| Crystal | Symmetry | Theory | Result |
|---|---|---|---|
| monoclinic PbAl2I8 | P2/c | r²SCAN+rVV10 | calculated energy band gap 3.17 eV |
| NaNbF6 | Fm-3m | r²SCAN+rVV10 | average volume per atom 17.9 A^3/atom |
| monoclinic KSb3O5 | P21/c | r2SCAN | formation energy -1.54 eV atom⁻¹ |
| tetragonal PbCrO4 | I41/amd | r²SCAN+rVV10 | magnetization M 0.00 Bohr magnetons per atom |